Compound, Space group, Case, Functional, Remark, Result, lab value
Pb2CuTeO6, I4/m, +1% biaxial strain in the (001) plane, HSE06, -, magnetization M 0.10 μ_B/atom, -
ordered BaZr₀.₅Ti₀.₅O₃, P4/mmm, at 8 GPa, PET-OMat-S (machine-learned potential), -, cell volume per atom 13.5 Å3/atom, -
Sr₂TiRuO₆, P4/mbm, -, WC, -, magnetization M 0.14 μ_B/atom, -
NaZnHBr₂, Pmmm, at 10 GPa, PBEsol, -, maximum distance from Na to its first-shell neighbors 2.907 Å; (V − V_0)/V_0 -16.05 %, -
NiPd, R-3m, -, LDA (VWN), -, magnetization M 0.50 μ_B/atom, -
Ba₂SrTi₃O₉, P4mm, "under biaxial strain of +2.4% in the (001) plane, other dimensions fixed", AM05, -, theoretical electronic band gap 1.71 eV, -
Ti2SiGe, P-6m2, +1% biaxial strain in the (11-20) plane, PBEsol, doubtful, density of electronic states g(E) within roughly 0.2 eV on either side of the Fermi level 0.522 states/eV per atom, -
ordered W₀.₅Mo₀.₅Se₂, -, "2D slab, strained +1% along both in-plane axes", GFN1-xTB (tight binding), -, m_h* (harmonic average over directions) 0.949 m_e; strain-induced change in total energy 2.108 meV/atom; avg. in-plane σ_2D (tension > 0) 1.042 N/m, -
WMoGeSi3, Cm, +1.5% uniaxial strain along [100], MS2, -, density of electronic states g(E) within roughly 0.2 eV on either side of the Fermi level 0.112 states/eV per atom, -
ordered Ta₀.₅Nb₀.₅As₀.₅Sb₀.₅, Imm2, at 7.5 GPa, PBE, -, cell volume per atom 18.6 Å3/atom, -
CoAl₂, P-3m1, -, SevenNet-0 (machine-learned potential), -, arithmetic mean of the Voigt and Reuss shear moduli 29.57 GPa; polycrystalline Young's modulus (Hill) 83.93 GPa; elastic constant C11 213.4 GPa; elastic constant C12 152.0 GPa; elastic constant C13 142.5 GPa; elastic constant C33 262.6 GPa, -
ordered In₀.₅Sc₀.₅N, P4/mmm, -, PBEsol, -, cell volume per atom 11.9 Å3/atom, -
Al₂B₄N₃P₃, Cm, -2% biaxial strain parallel to (001), PBE+D3(BJ), -, cell volume per atom 12.3 Å3/atom, -
Li₆MgCl₈, Fm-3m, -, PBE, -, theoretical electronic band gap 6.44 eV, -
B2 TiRu, Pm-3m, +1.6% biaxial strain parallel to (110), SevenNet-l3i5 (machine-learned potential), -, wavenumber of the lowest-lying optical phonon at the Brillouin zone centre (negative if imaginary) 121.9 cm⁻¹, -
Y₂LuScO₆, R3, "R3 ordering, 54% unlike pairs", PBE, -, density 5.984 g/cm^3; average nearest-neighbor distance 2.158 Å; lattice parameter a 5.650 Å; cell length c 29.74 Å, -
CdZnS2, P-4m2, -, PBE, -, theoretical direct band gap 1.308 eV, -
YTaBr₇Cl, P1, -, PET-OMat-S+D3(BJ) (machine-learned potential), -, cell volume per atom 32.1 Å3/atom, -
ordered Mg₀.₅Cd₀.₅Se₀.₇₅Te₀.₂₅, P3m1, +1.2% biaxial strain parallel to (0001), SevenNet-0+D3(BJ) (machine-learned potential), without LO-TO splitting, highest-frequency Γ mode without LO–TO splitting 292 cm⁻¹, -
ordered AlSe₀.₅S₀.₅, P-6m2, constrained to the Ga₂SeS lattice, HSE06@PBE, -, theoretical direct band gap 2.922 eV, -
inverse perovskite Sc₃InN, -, -4.5% biaxial strain parallel to (001), PET-MAD-S 1.6 (machine-learned potential), without LO-TO splitting, highest-frequency Γ mode without LO–TO splitting 572 cm⁻¹, -
β′-MgAg, -, -, r2SCAN, -, density of electronic states g(E) within roughly 0.2 eV on either side of the Fermi level 0.275 states/eV per atom; mean Fermi speed 13.38 10⁵ m/s, -
L12 MgAg₃, -, +1.5% biaxial strain parallel to (001), MACE-MPA-0 (machine-learned potential), without LO-TO splitting, highest-frequency Γ mode without LO–TO splitting 196 cm⁻¹, -
WCr₃O₈, Pm, -0.5% biaxial strain parallel to (001), PBE, -, maximum distance from O to its first-shell neighbors 2.100 Å; (001) out-of-plane strain 0.382 %, -
ordered W₀.₅Mo₀.₅O₃, Amm2, -1% biaxial strain parallel to (001), HSE06@PBE, -, theoretical electronic band gap 3.09 eV, -
ordered HgS₀.₈Se₀.₂, R3m, -, PET-MAD-S 1.6 (machine-learned potential), -, elastic constant C44 10.46 GPa, -
NbW₃S₈, -, "2D slab, uniaxial Δa/a_0 = -2.4%, with a the shortest lattice vector", PBEsol, -, lattice parameter a 3.118 Å; cell parameter along the b axis 11.13 Å; average nearest-neighbor distance 2.397 Å; height difference Δz between the highest and lowest atoms 3.157 Å; distance from niobium to the closest atom in its first coordination shell 2.420 Å; maximum distance from Nb to its first-shell neighbors 2.472 Å, -
Ba2Sr2V2O9, P63/m, -, PBE+U, -, E_f -2.94 eV/atom, -
ordered Si₀.₅Ge₀.₅O₂, Cmmm, -, PBEsol, -, theoretical electronic band gap 3.07 eV, -
CdS, P6₃mc, -, PBEsol, -, E_f -0.62 eV/atom, "CdS (greenockite, P63mc): formation enthalpy = -161.9 kJ/mol (298.15 K)"
NbCr₂RuCN, Pm, +1% biaxial strain parallel to (001), PBE, -, lattice parameter a 6.178 Å; cell parameter along the b axis 3.114 Å; cell length c 7.057 Å; density 7.927 g/cm^3; average nearest-neighbor distance 1.961 Å; distance from chromium to the closest atom in its first coordination shell 1.818 Å, -
NaTlIn₂C₂, P-6m2, -, PET-MAD-S 1.6 (machine-learned potential), -, wavenumber of the lowest-lying optical phonon at the Brillouin zone centre (negative if imaginary) 31.10 cm⁻¹, -